crystal & space group & case & theory & result \\
\hline
trigonal C2Zn & P-3m1, #164 & wavelength: 633, thickness: 10 & r2SCAN & least plasma energy over polarisations 0.07 eV; reflectance at 633 nm 34 %; plasmonic quality −ε1/ε2 at 633 nm 0.00; lightness L* 65; redness a* -1; yellowness b* -7 \\
NbPt2 & Immm & wavelength: 633, thickness: 10 & r2SCAN & least plasma energy over polarisations 3.82 eV; reflectance at 633 nm 57 %; plasmonic quality −ε1/ε2 at 633 nm 0.00; lightness L* 78; redness a* 2; yellowness b* -1 \\
cubic AlNi2Sc & Fm-3m, #225 & wavelength: 800, thickness: 10 & PBE & least plasma energy over polarisations 5.28 eV; reflectance at 800 nm 62 %; plasmonic quality −ε1/ε2 at 800 nm 0.86; lightness L* 72; redness a* 0.00; yellowness b* 0.00 \\
orthorhombic IrPtZr & Pnma, #62 & wavelength: 450, thickness: 10 & PBEsol & least plasma energy over polarisations 2.75 eV; reflectance at 450 nm 54 %; plasmonic quality −ε1/ε2 at 450 nm 0.00; lightness L* 80; redness a* 0.00; yellowness b* 2 \\
orthorhombic MoNaO3 & Pnma, #62 & - & r2SCAN & least plasma energy over polarisations 5.08 eV; share of sunlight that a flat surface absorbs 35 %; plasmonic quality −ε1/ε2 at 633 nm 3.86; reflectance at 633 nm 78 %; transmittance of daylight through a film 10 nm thick 96 %; contrast of the reflectance between polarisations at 633 nm 7 points \\
tetragonal CaGa2Zn2 & I4/mmm, #139 & wavelength: 633, thickness: 10 & PBEsol & least plasma energy over polarisations 5.94 eV; reflectance at 633 nm 52 %; plasmonic quality −ε1/ε2 at 633 nm 0.00; lightness L* 80; redness a* -3; yellowness b* 1 \\
trigonal C16HgK4 & P-3m1, #164 & wavelength: 633, thickness: 10 & PBEsol & least plasma energy over polarisations 0.31 eV; ratio of the second-greatest to the greatest of the three principal plasma energies 1; width of the clear window above the lowest plasmon 0.59 eV; reflectance at 633 nm 63 %; plasmonic quality −ε1/ε2 at 633 nm 1.31; lightness L* 66 \\
tetragonal Nb3Zr2 & I4/mmm, #139 & wavelength: 633, thickness: 10 & PBE & least plasma energy over polarisations 5.18 eV; reflectance at 633 nm 54 %; plasmonic quality −ε1/ε2 at 633 nm 0.31; lightness L* 77; redness a* 2; yellowness b* -1 \\
cubic Cu2LiSi & Fm-3m, #225 & - & r2SCAN & least plasma energy over polarisations 7.76 eV; share of sunlight that a flat surface absorbs 30 %; plasmonic quality −ε1/ε2 at 250 nm 0.45; reflectance at 250 nm 47 %; transmittance of daylight through a film 10 nm thick 71 %; contrast of the reflectance between polarisations at 250 nm 0 points \\
cubic NaO6Re2 & Fm-3m, #225 & wavelength: 633, thickness: 10 & r2SCAN & least plasma energy over polarisations 6.10 eV; width of the clear window above the lowest plasmon 0.90 eV; reflectance at 633 nm 93 %; plasmonic quality −ε1/ε2 at 633 nm 9.77; lightness L* 94; redness a* -19 \\
trigonal Pb3S4Zn4 & P3m1, #156 & wavelength: 555, thickness: 200 & PBEsol & least plasma energy over polarisations 0.14 eV; ratio of the second-greatest to the greatest of the three principal plasma energies 1; reflectance at 555 nm 45 %; plasmonic quality −ε1/ε2 at 555 nm 0.00; lightness L* 73; redness a* 1 \\
cubic BaPdSr3 & Pm-3m, #221 & - & r2SCAN & least plasma energy over polarisations 2.65 eV; share of sunlight that a flat surface absorbs 43 %; plasmonic quality −ε1/ε2 at 633 nm 0.41; reflectance at 633 nm 53 %; transmittance of daylight through a film 10 nm thick 48 %; contrast of the reflectance between polarisations at 633 nm 0 points \\
MgCuIn & Pnma & wavelength: 633, thickness: 10 & r2SCAN & least plasma energy over polarisations 2.97 eV; reflectance at 633 nm 66 %; plasmonic quality −ε1/ε2 at 633 nm 0.21; lightness L* 87; redness a* -3; yellowness b* -2 \\
ScNbB4 & P6/mmm & wavelength: 633, thickness: 10 & r2SCAN & least plasma energy over polarisations 3.63 eV; ratio of the second-greatest to the greatest of the three principal plasma energies 1; reflectance at 633 nm 55 %; plasmonic quality −ε1/ε2 at 633 nm 0.00; lightness L* 78; redness a* 0.00 \\
orthorhombic B2Lu3N3 & Cmmm, #65 & - & r2SCAN & least plasma energy over polarisations 1.70 eV; share of sunlight that a flat surface absorbs 64 %; plasmonic quality −ε1/ε2 at 633 nm 0.00; reflectance at 633 nm 17 %; transmittance of daylight through a film 10 nm thick 73 % \\
cubic Mg3Pt4Sb4 & P-43m, #215 & - & r2SCAN & least plasma energy over polarisations 5.36 eV; share of sunlight that a flat surface absorbs 30 %; plasmonic quality −ε1/ε2 at 633 nm 2.45; reflectance at 633 nm 79 %; transmittance of daylight through a film 10 nm thick 71 % \\
tetragonal Ag44O15 & P-42m, #111 & wavelength: 555, thickness: 200 & r2SCAN & least plasma energy over polarisations 0.35 eV; ratio of the second-greatest to the greatest of the three principal plasma energies 1; reflectance at 555 nm 12 %; plasmonic quality −ε1/ε2 at 555 nm 0.00; lightness L* 45; redness a* 17 \\
cubic BaNaSb6 & Fm-3m, #225 & wavelength: 633, thickness: 10 & PBEsol & least plasma energy over polarisations 6.59 eV; ratio of the second-greatest to the greatest of the three principal plasma energies 1; reflectance at 633 nm 79 %; plasmonic quality −ε1/ε2 at 633 nm 1.28; lightness L* 91; redness a* 0.00 \\
cubic Al16Au7Li6 & Fm-3m, #225 & wavelength: 633, thickness: 10 & PBEsol & least plasma energy over polarisations 3.13 eV; ratio of the second-greatest to the greatest of the three principal plasma energies 1; reflectance at 633 nm 59 %; plasmonic quality −ε1/ε2 at 633 nm 0.00; lightness L* 83; redness a* 0.00 \\
cubic B6Lu & Pm-3m, #221 & - & r2SCAN & least plasma energy over polarisations 5.89 eV; share of sunlight that a flat surface absorbs 42 %; plasmonic quality −ε1/ε2 at 555 nm 0.00; reflectance at 555 nm 16 %; transmittance of daylight through a film 10 nm thick 77 %; contrast of the reflectance between polarisations at 555 nm 0 points \\
hexagonal B2InMg2 & P6_3/mmc, #194 & - & r2SCAN & least plasma energy over polarisations 3.88 eV; share of sunlight that a flat surface absorbs 24 %; plasmonic quality −ε1/ε2 at 633 nm 1.14; reflectance at 633 nm 69 %; transmittance of daylight through a film 10 nm thick 37 % \\
cubic MgPtSn & F-43m, #216 & - & r²SCAN+rVV10 & least plasma energy over polarisations 7.42 eV; share of sunlight that a flat surface absorbs 23 %; ratio of the second-greatest to the greatest of the three principal plasma energies 1 \\
Mg4Pt4Ag2Ge5 & I-4 & wavelength: 633, thickness: 10 & PBEsol & least plasma energy over polarisations 4.39 eV; ratio of the second-greatest to the greatest of the three principal plasma energies 0.94; reflectance at 633 nm 75 %; plasmonic quality −ε1/ε2 at 633 nm 1.51; lightness L* 83; redness a* 0.00 \\
orthorhombic GePtZn & Pnma, #62 & wavelength: 633, thickness: 10 & PBEsol & least plasma energy over polarisations 6.01 eV; ratio of the second-greatest to the greatest of the three principal plasma energies 0.87; reflectance at 633 nm 76 %; plasmonic quality −ε1/ε2 at 633 nm 1.52; lightness L* 84; redness a* 3 \\
HgTaS2 & P63/mmc & - & r²SCAN+rVV10 & least plasma energy over polarisations 0.93 eV; share of sunlight that a flat surface absorbs 64 %; reflectance at 633 nm 35 %; transmittance of daylight through a film 10 nm thick 42 %; contrast of the reflectance between polarisations at 633 nm 24 points \\
cubic In2LiNa & F-43m, #216 & wavelength: 633, thickness: 10 & PBE & least plasma energy over polarisations 3.82 eV; energy of the lowest plasmon 10.25 eV; reflectance at 633 nm 75 %; plasmonic quality −ε1/ε2 at 633 nm 0.59; lightness L* 89; redness a* 0.00 \\
cubic AgMgSb & F-43m, #216 & - & r2SCAN & least plasma energy over polarisations 2.48 eV; share of sunlight that a flat surface absorbs 57 %; plasmonic quality −ε1/ε2 at 250 nm 0.90; reflectance at 250 nm 61 %; transmittance of daylight through a film 10 nm thick 27 % \\
tetragonal CsCu2S2 & I4/mmm, #139 & - & r²SCAN+rVV10 & least plasma energy over polarisations 1.12 eV; share of sunlight that a flat surface absorbs 72 %; plasmonic quality −ε1/ε2 at 1064 nm 0.00; reflectance at 1064 nm 52 %; transmittance of daylight through a film 10 nm thick 69 %; contrast of the reflectance between polarisations at 1064 nm 62 points \\
trigonal Cl4PbTi4 & P-3m1, #164 & - & r2SCAN & least plasma energy over polarisations 0.02 eV; share of sunlight that a flat surface absorbs 53 %; plasmonic quality −ε1/ε2 at 633 nm 0.00; reflectance at 633 nm 40 %; transmittance of daylight through a film 10 nm thick 31 % \\
trigonal Br2CZr2 & P-3m1, #164 & - & r2SCAN & least plasma energy over polarisations 0.36 eV; share of sunlight that a flat surface absorbs 55 %; plasmonic quality −ε1/ε2 at 633 nm 0.00; reflectance at 633 nm 39 %; transmittance of daylight through a film 10 nm thick 74 % \\
RuOsAl2 & Fm-3m & wavelength: 633, thickness: 10 & PBEsol & least plasma energy over polarisations 8.16 eV; ratio of the second-greatest to the greatest of the three principal plasma energies 1; width of the clear window above the lowest plasmon 0.00 eV; reflectance at 633 nm 70 %; plasmonic quality −ε1/ε2 at 633 nm 1.89; lightness L* 63 \\
hexagonal CoSb2Zr6 & P-62m, #189 & wavelength: 633, thickness: 10 & r2SCAN & least plasma energy over polarisations 1.82 eV; ratio of the second-greatest to the greatest of the three principal plasma energies 0.37; reflectance at 633 nm 52 %; plasmonic quality −ε1/ε2 at 633 nm 0.00; lightness L* 77; redness a* -1 \\